Calculated properties

ωB97M-V/SMD//B3LYP-D4 run on Ti(OH)3-OSi(OH)3 + HF2⁻ reaction in water (Ti–O bond breaking, Ti silicate cluster model), 1 M etchant, 3 more waters treated explicitly, bond from the metal to the incoming group forms first (remark: this method missed its lab check; the metal has fewer neighbors than in many solids, so may react far more easily than its film; the metal may hold too few waters; ωB97M-V's barriers on metals are below measured ones; forms with a further bridge, which can be much lower, were left out) finished: gas-phase electronic energy term in the Gibbs free energy barrier ΔG‡ at 25 °C = 77.0 kJ mol⁻¹, solvation part of ΔG_act (continuum model, T = 25 °C) = -13.3 kJ mol⁻¹, ZPE contribution to ΔG‡ at 25 °C = -12.2 kJ mol⁻¹, thermal enthalpy contribution to the Gibbs free energy of activation at 25 °C = -4.1 kJ mol⁻¹, entropy correction (-TΔS) to the Gibbs activation energy at 25 °C = 8.1 kJ mol⁻¹
ωB97M-V/SMD//B3LYP-D4 run on the aqueous cleavage of the Ge-Sn bond of GeF3-SnH3 (a cluster model of GeSn) by HF2⁻, 3 further explicit waters, etchant at 1 mol/L, associative path (remark: this method missed its lab check; B3LYP-D4 and ωB97M-V disagree, so the saddle may be misplaced) finished: gas-phase electronic energy term in the Gibbs free energy barrier ΔG‡ at 25 °C = -68.7 kJ mol⁻¹, solvation part of ΔG_act (continuum model, T = 25 °C) = 128.0 kJ mol⁻¹, ZPE contribution to ΔG‡ at 25 °C = -0.6 kJ mol⁻¹, thermal enthalpy contribution to the Gibbs free energy of activation at 25 °C = -0.9 kJ mol⁻¹, entropy correction (-TΔS) to the Gibbs activation energy at 25 °C = 57.3 kJ mol⁻¹
ωB97M-V/SMD//B3LYP-D4 run on the aqueous cleavage of the Ge-H bond of Ge(GeH3)2(SiH3)-H (a cluster model of SiGe) by OH⁻, 3 further explicit waters, etchant at 1 mol/L, direct path with no adduct (remark: this method missed its lab check; ωB97M-V's barriers for Ge and SiGe are far above those from measured etch rates) finished: gas-phase electronic energy term in the Gibbs free energy barrier ΔG‡ at 25 °C = 26.0 kJ mol⁻¹, solvation part of ΔG_act (continuum model, T = 25 °C) = 44.9 kJ mol⁻¹, ZPE contribution to ΔG‡ at 25 °C = -3.6 kJ mol⁻¹, thermal enthalpy contribution to the Gibbs free energy of activation at 25 °C = -1.1 kJ mol⁻¹, entropy correction (-TΔS) to the Gibbs activation energy at 25 °C = 58.0 kJ mol⁻¹
ωB97M-V/SMD//B3LYP-D4 run on the aqueous oxidation of the Si-Ge bond of Si(OSiH3)(GeH3)2-GeH3 (a cluster model of SiGe under its native oxide) by HO2⁻, 3 further explicit waters, etchant at 1 mol/L, multistep oxidation (remark: this method missed its lab check; rough, as its top isn't a saddle; ωB97M-V's barriers for Ge and SiGe are far above those from measured etch rates) finished: gas-phase electronic energy term in the Gibbs free energy barrier ΔG‡ at 25 °C = -26.5 kJ mol⁻¹, solvation part of ΔG_act (continuum model, T = 25 °C) = -6.5 kJ mol⁻¹, ZPE contribution to ΔG‡ at 25 °C = 6.6 kJ mol⁻¹, thermal enthalpy contribution to the Gibbs free energy of activation at 25 °C = 3.6 kJ mol⁻¹, entropy correction (-TΔS) to the Gibbs activation energy at 25 °C = 47.3 kJ mol⁻¹
ωB97M-V/SMD//B3LYP-D4 run on aqueous Ga(OH)2(H2O)-PH2 + OH⁻ reaction (Ga–P cleavage, GaP cluster model), 1 further explicit water, etchant at 1 mol/L, hydrolysis (remark: this method missed its lab check; the metal has fewer neighbors than in many solids, so may react far more easily than its film; the metal may hold too few waters; with so few waters the separated reactants lie too high, so the etchant seems too reactive; ωB97M-V's barriers on metals are below measured ones) finished: gas-phase electronic energy term in the Gibbs free energy barrier ΔG‡ at 25 °C = 88.4 kJ mol⁻¹, solvation part of ΔG_act (continuum model, T = 25 °C) = 8.8 kJ mol⁻¹, ZPE contribution to ΔG‡ at 25 °C = -1.5 kJ mol⁻¹, thermal enthalpy contribution to the Gibbs free energy of activation at 25 °C = -2.6 kJ mol⁻¹, entropy correction (-TΔS) to the Gibbs activation energy at 25 °C = 6.5 kJ mol⁻¹
ωB97M-V/SMD//B3LYP-D4 run on Hf(OH)3-OSi(OH)3 + OH⁻ reaction in water (Hf–O bond breaking, Hf silicate cluster model), hydrolysis reaction, 3 additional explicit waters, etchant concentration 1 mol/L (remark: this method missed its lab check; the metal has fewer neighbors than in many solids, so may react far more easily than its film; the metal may hold too few waters; ωB97M-V's barriers on metals are below measured ones; forms with a further bridge, which can be much lower, were left out) finished: gas-phase electronic energy term in the Gibbs free energy barrier ΔG‡ at 25 °C = 29.3 kJ mol⁻¹, solvation part of ΔG_act (continuum model, T = 25 °C) = 23.0 kJ mol⁻¹, ZPE contribution to ΔG‡ at 25 °C = -0.4 kJ mol⁻¹, thermal enthalpy contribution to the Gibbs free energy of activation at 25 °C = -4.0 kJ mol⁻¹, entropy correction (-TΔS) to the Gibbs activation energy at 25 °C = 7.4 kJ mol⁻¹
ωB97M-V/SMD//B3LYP-D4 run on the aqueous cleavage of the Si-Si bond of Si(SiH3)F2-SiH3 (a cluster model of silicon) by HF2⁻ with NH4⁺, 3 further explicit waters, etchant at 1 mol/L, its parts already together, associative path (remark: this method missed its lab check; rough, as its top isn't a saddle; B3LYP-D4 and ωB97M-V disagree, so the saddle may be misplaced) finished: gas-phase electronic energy term in the Gibbs free energy barrier ΔG‡ at 25 °C = 41.3 kJ mol⁻¹, solvation part of ΔG_act (continuum model, T = 25 °C) = -21.9 kJ mol⁻¹, ZPE contribution to ΔG‡ at 25 °C = -3.4 kJ mol⁻¹, thermal enthalpy contribution to the Gibbs free energy of activation at 25 °C = 4.3 kJ mol⁻¹, entropy correction (-TΔS) to the Gibbs activation energy at 25 °C = 42.6 kJ mol⁻¹
ωB97M-V/SMD//B3LYP-D4 run on SiHF-Si bond cleavage on model Si(100) (edge of a Si10 cage, H caps, etchant: HF2⁻, solvent: water), microsolvated by 3 extra waters, 1 mol/L etchant, associative route (remark: this method missed its lab check; B3LYP-D4 and ωB97M-V disagree, so the saddle may be misplaced) finished: gas-phase electronic energy term in the Gibbs free energy barrier ΔG‡ at 25 °C = -98.3 kJ mol⁻¹, solvation part of ΔG_act (continuum model, T = 25 °C) = 91.1 kJ mol⁻¹, ZPE contribution to ΔG‡ at 25 °C = 9.5 kJ mol⁻¹, thermal enthalpy contribution to the Gibbs free energy of activation at 25 °C = -1.2 kJ mol⁻¹, entropy correction (-TΔS) to the Gibbs activation energy at 25 °C = 59.0 kJ mol⁻¹
ωB97M-V/SMD//B3LYP-D4 run on aqueous Hf(OH)3-OHf(OH)3 + HF2⁻ reaction (Hf–O cleavage, HfO2 cluster model), no further explicit waters, etchant at 1 mol/L, a path on which the metal first binds the new group (remark: this method missed its lab check; the metal has fewer neighbors than in many solids, so may react far more easily than its film; the metal may hold too few waters; with so few waters the separated reactants lie too high, so the etchant seems too reactive; ωB97M-V's barriers on metals are below measured ones; forms with a further bridge, which can be much lower, were left out) finished: gas-phase electronic energy term in the Gibbs free energy barrier ΔG‡ at 25 °C = 26.4 kJ mol⁻¹, solvation part of ΔG_act (continuum model, T = 25 °C) = 59.9 kJ mol⁻¹, ZPE contribution to ΔG‡ at 25 °C = -15.3 kJ mol⁻¹, thermal enthalpy contribution to the Gibbs free energy of activation at 25 °C = 0.4 kJ mol⁻¹, entropy correction (-TΔS) to the Gibbs activation energy at 25 °C = -3.5 kJ mol⁻¹
ωB97M-V/SMD//B3LYP-D4 run on aqueous-phase H2O2 oxidation of the SiH2(OH)-Si(SiH3)3 cluster model of Si at its Si-Si bond, multistep oxidation in 1 M etchant with 3 extra explicit solvent waters (remark: this method missed its lab check) finished: gas-phase electronic energy term in the Gibbs free energy barrier ΔG‡ at 25 °C = -15.9 kJ mol⁻¹, solvation part of ΔG_act (continuum model, T = 25 °C) = 41.5 kJ mol⁻¹, ZPE contribution to ΔG‡ at 25 °C = 3.8 kJ mol⁻¹, thermal enthalpy contribution to the Gibbs free energy of activation at 25 °C = -2.1 kJ mol⁻¹, entropy correction (-TΔS) to the Gibbs activation energy at 25 °C = 58.7 kJ mol⁻¹
ωB97M-V/SMD//B3LYP-D4 run on Si-N bond breaking by H3PO4(aq) in SiCN modeled as a Si(NH2)3-NHCH3 cluster, microsolvated by 3 extra waters, 1 mol/L etchant, associative route (remark: this method missed its lab check; probably overstates the barrier, as another protonated group would leave first; ωB97M-V's Si-N barriers are far below those from measured etch rates) finished: gas-phase electronic energy term in the Gibbs free energy barrier ΔG‡ at 25 °C = 93.7 kJ mol⁻¹, solvation part of ΔG_act (continuum model, T = 25 °C) = -38.8 kJ mol⁻¹, ZPE contribution to ΔG‡ at 25 °C = -4.9 kJ mol⁻¹, thermal enthalpy contribution to the Gibbs free energy of activation at 25 °C = 2.2 kJ mol⁻¹, entropy correction (-TΔS) to the Gibbs activation energy at 25 °C = -6.0 kJ mol⁻¹
ωB97M-V/SMD//B3LYP-D4 run on F⁻-mediated splitting of NbO(OH)2-ONbO(OH)2 (Nb2O5 model cluster) at its Nb–O bond under aqueous conditions, 1 M etchant, 3 more waters treated explicitly, bond from the metal to the incoming group forms first (remark: this method missed its lab check; the metal has fewer neighbors than in many solids, so may react far more easily than its film; the metal may hold too few waters; ωB97M-V's barriers on metals are below measured ones; forms with a further bridge, which can be much lower, were left out) finished: gas-phase electronic energy term in the Gibbs free energy barrier ΔG‡ at 25 °C = 33.4 kJ mol⁻¹, solvation part of ΔG_act (continuum model, T = 25 °C) = 14.6 kJ mol⁻¹, ZPE contribution to ΔG‡ at 25 °C = 1.3 kJ mol⁻¹, thermal enthalpy contribution to the Gibbs free energy of activation at 25 °C = -4.0 kJ mol⁻¹, entropy correction (-TΔS) to the Gibbs activation energy at 25 °C = 7.1 kJ mol⁻¹
ωB97M-V/SMD//B3LYP-D4 run on the aqueous oxidation of the Ge-Ge bond of GeH(GeH3)F-GeH3 (a cluster model of germanium) by HO2⁻, 3 further explicit waters, etchant at 1 mol/L, multistep oxidation (remark: this method missed its lab check; ωB97M-V's barriers for Ge and SiGe are far above those from measured etch rates) finished: gas-phase electronic energy term in the Gibbs free energy barrier ΔG‡ at 25 °C = 77.2 kJ mol⁻¹, solvation part of ΔG_act (continuum model, T = 25 °C) = 14.3 kJ mol⁻¹, ZPE contribution to ΔG‡ at 25 °C = -4.7 kJ mol⁻¹, thermal enthalpy contribution to the Gibbs free energy of activation at 25 °C = -2.0 kJ mol⁻¹, entropy correction (-TΔS) to the Gibbs activation energy at 25 °C = 4.4 kJ mol⁻¹
ωB97M-V/SMD//B3LYP-D4 run on HF attack with Si–N bond breaking at the Si(OH)2-NH site of a Si(OH)2NH(SiH2NH)2 ring cluster representing silicon nitride in aqueous medium, microsolvated by 3 extra waters, 1 mol/L etchant, associative route (remark: this method missed its lab check; ωB97M-V's Si-N barriers are far below those from measured etch rates) finished: gas-phase electronic energy term in the Gibbs free energy barrier ΔG‡ at 25 °C = -14.5 kJ mol⁻¹, solvation part of ΔG_act (continuum model, T = 25 °C) = -8.9 kJ mol⁻¹, ZPE contribution to ΔG‡ at 25 °C = 13.6 kJ mol⁻¹, thermal enthalpy contribution to the Gibbs free energy of activation at 25 °C = 0.2 kJ mol⁻¹, entropy correction (-TΔS) to the Gibbs activation energy at 25 °C = 48.9 kJ mol⁻¹
ωB97M-V/SMD//B3LYP-D4 run on aqueous Sn(OH)3-OSn(OH)3 + OH⁻ reaction (Sn–O cleavage, SnO2 cluster model), hydrolysis reaction, 4 additional explicit waters, etchant concentration 1 mol/L (remark: this method missed its lab check; the metal has fewer neighbors than in many solids, so may react far more easily than its film; the metal may hold too few waters; ωB97M-V's barriers on metals are below measured ones; forms with a further bridge, which can be much lower, were left out) finished: gas-phase electronic energy term in the Gibbs free energy barrier ΔG‡ at 25 °C = 39.7 kJ mol⁻¹, solvation part of ΔG_act (continuum model, T = 25 °C) = 1.9 kJ mol⁻¹, ZPE contribution to ΔG‡ at 25 °C = -0.7 kJ mol⁻¹, thermal enthalpy contribution to the Gibbs free energy of activation at 25 °C = -3.2 kJ mol⁻¹, entropy correction (-TΔS) to the Gibbs activation energy at 25 °C = 6.3 kJ mol⁻¹
ωB97M-V/SMD//B3LYP-D4 run on H3O⁺-promoted hydrolysis of the Si–Cl bond of SiH3-Cl in aqueous acid, microsolvated by 3 extra waters, 1 mol/L etchant, associative route (remark: this method missed its lab check; probably too high, as the hydronium must stay beside the bond) finished: gas-phase electronic energy term in the Gibbs free energy barrier ΔG‡ at 25 °C = 109.7 kJ mol⁻¹, solvation part of ΔG_act (continuum model, T = 25 °C) = -101.6 kJ mol⁻¹, ZPE contribution to ΔG‡ at 25 °C = 4.6 kJ mol⁻¹, thermal enthalpy contribution to the Gibbs free energy of activation at 25 °C = -5.0 kJ mol⁻¹, entropy correction (-TΔS) to the Gibbs activation energy at 25 °C = 56.2 kJ mol⁻¹
ωB97M-V/SMD//B3LYP-D4 run on aqueous cleavage of the Si-O bond of SiF3-OSi(OH)3 (a cluster model of SiO2) by water (helped by NH4⁺), microsolvated by 3 extra waters, 1 mol/L etchant, associative route (remark: this method missed its lab check) finished: gas-phase electronic energy term in the Gibbs free energy barrier ΔG‡ at 25 °C = 32.1 kJ mol⁻¹, solvation part of ΔG_act (continuum model, T = 25 °C) = -68.5 kJ mol⁻¹, ZPE contribution to ΔG‡ at 25 °C = 13.2 kJ mol⁻¹, thermal enthalpy contribution to the Gibbs free energy of activation at 25 °C = -5.5 kJ mol⁻¹, entropy correction (-TΔS) to the Gibbs activation energy at 25 °C = 68.2 kJ mol⁻¹
ωB97M-V/SMD//B3LYP-D4 run on Si–O bond cleavage in Si(OH)2F-OSi(OH)3 (a cluster model of SiO2) by aqueous F⁻ in the presence of NH4⁺, 3 additional explicit water molecules, 1 M preassociated etchant, associative pathway (remark: this method missed its lab check) finished: gas-phase electronic energy term in the Gibbs free energy barrier ΔG‡ at 25 °C = 52.4 kJ mol⁻¹, solvation part of ΔG_act (continuum model, T = 25 °C) = 15.9 kJ mol⁻¹, ZPE contribution to ΔG‡ at 25 °C = -8.2 kJ mol⁻¹, thermal enthalpy contribution to the Gibbs free energy of activation at 25 °C = -1.2 kJ mol⁻¹, entropy correction (-TΔS) to the Gibbs activation energy at 25 °C = 0.5 kJ mol⁻¹
ωB97M-V/SMD//B3LYP-D4 run on the aqueous cleavage of the Si-N bond of Si(NHSiH3)3-NH2 (a cluster model of silicon nitride) by OH⁻ with N(CH3)4⁺, 3 further explicit waters, etchant at 1 mol/L, its parts already together, associative path (remark: this method missed its lab check; ωB97M-V's Si-N barriers are far below those from measured etch rates) finished: gas-phase electronic energy term in the Gibbs free energy barrier ΔG‡ at 25 °C = -47.9 kJ mol⁻¹, solvation part of ΔG_act (continuum model, T = 25 °C) = 22.5 kJ mol⁻¹, ZPE contribution to ΔG‡ at 25 °C = 12.9 kJ mol⁻¹, thermal enthalpy contribution to the Gibbs free energy of activation at 25 °C = -3.1 kJ mol⁻¹, entropy correction (-TΔS) to the Gibbs activation energy at 25 °C = 64.9 kJ mol⁻¹
ωB97M-V/SMD//B3LYP-D4 run on cleavage of the Si–H bond in the Si(OSiH3)3–H cluster model of native silicon oxide by H2F3⁻ in aqueous solution, microsolvated by 3 extra waters, 1 mol/L etchant, associative route (remark: this method missed its lab check; B3LYP-D4 and ωB97M-V disagree, so the saddle may be misplaced) finished: gas-phase electronic energy term in the Gibbs free energy barrier ΔG‡ at 25 °C = -9.7 kJ mol⁻¹, solvation part of ΔG_act (continuum model, T = 25 °C) = 4.7 kJ mol⁻¹, ZPE contribution to ΔG‡ at 25 °C = 9.6 kJ mol⁻¹, thermal enthalpy contribution to the Gibbs free energy of activation at 25 °C = -7.0 kJ mol⁻¹, entropy correction (-TΔS) to the Gibbs activation energy at 25 °C = 79.0 kJ mol⁻¹
ωB97M-V/SMD//B3LYP-D4 run on Ga-O bond breaking by H3PO4(aq) in Ga2O3 modeled as a GaF2(H2O)-OGa(OH)2(H2O) cluster, 1 M etchant, 3 more waters treated explicitly, bond from the metal to the incoming group forms first (remark: this method missed its lab check; the metal has fewer neighbors than in many solids, so may react far more easily than its film; the metal may hold too few waters; ωB97M-V's barriers on metals are below measured ones; forms with a further bridge, which can be much lower, were left out) finished: gas-phase electronic energy term in the Gibbs free energy barrier ΔG‡ at 25 °C = 22.4 kJ mol⁻¹, solvation part of ΔG_act (continuum model, T = 25 °C) = 18.8 kJ mol⁻¹, ZPE contribution to ΔG‡ at 25 °C = -0.8 kJ mol⁻¹, thermal enthalpy contribution to the Gibbs free energy of activation at 25 °C = -3.8 kJ mol⁻¹, entropy correction (-TΔS) to the Gibbs activation energy at 25 °C = 7.0 kJ mol⁻¹
ωB97M-V/SMD//B3LYP-D4 run on reaction in which HOCl oxidises the Ge–Ge bond of the germanium model fragment GeH2(GeH3)-GeH3 in an aqueous medium, etchant conc. 1 M, single-step oxidation, 3 added explicit H₂O (remark: this method missed its lab check; B3LYP-D4 and ωB97M-V disagree, so the saddle may be misplaced; ωB97M-V's barriers for Ge and SiGe are far above those from measured etch rates) finished: gas-phase electronic energy term in the Gibbs free energy barrier ΔG‡ at 25 °C = 116.3 kJ mol⁻¹, solvation part of ΔG_act (continuum model, T = 25 °C) = -20.2 kJ mol⁻¹, ZPE contribution to ΔG‡ at 25 °C = 0.6 kJ mol⁻¹, thermal enthalpy contribution to the Gibbs free energy of activation at 25 °C = 4.2 kJ mol⁻¹, entropy correction (-TΔS) to the Gibbs activation energy at 25 °C = 44.7 kJ mol⁻¹
ωB97M-V/SMD//B3LYP-D4 run on aqueous oxidation of the Ge-Ge bond of GeH2(GeH3)-GeH3 (a cluster model of germanium) by H2O2 with HCl, one-step oxidation mechanism, with 3 additional explicit waters, etchant as a preformed complex at 1 M (remark: this method missed its lab check; probably too high, as this functional overestimates saddles with a long O-O bond; ωB97M-V's barriers for Ge and SiGe are far above those from measured etch rates) finished: gas-phase electronic energy term in the Gibbs free energy barrier ΔG‡ at 25 °C = 94.2 kJ mol⁻¹, solvation part of ΔG_act (continuum model, T = 25 °C) = 9.1 kJ mol⁻¹, ZPE contribution to ΔG‡ at 25 °C = -1.0 kJ mol⁻¹, thermal enthalpy contribution to the Gibbs free energy of activation at 25 °C = 1.6 kJ mol⁻¹, entropy correction (-TΔS) to the Gibbs activation energy at 25 °C = 51.2 kJ mol⁻¹
ωB97M-V/SMD//B3LYP-D4 run on aqueous cleavage of the Si-C bond of Si(OH)3-C2H5 (a cluster model of a low-k film, as made or after a plasma) by HF, microsolvated by 3 extra waters, 1 mol/L etchant, associative route (remark: this method missed its lab check) finished: gas-phase electronic energy term in the Gibbs free energy barrier ΔG‡ at 25 °C = 78.7 kJ mol⁻¹, solvation part of ΔG_act (continuum model, T = 25 °C) = 25.0 kJ mol⁻¹, ZPE contribution to ΔG‡ at 25 °C = 4.4 kJ mol⁻¹, thermal enthalpy contribution to the Gibbs free energy of activation at 25 °C = -2.7 kJ mol⁻¹, entropy correction (-TΔS) to the Gibbs activation energy at 25 °C = 56.2 kJ mol⁻¹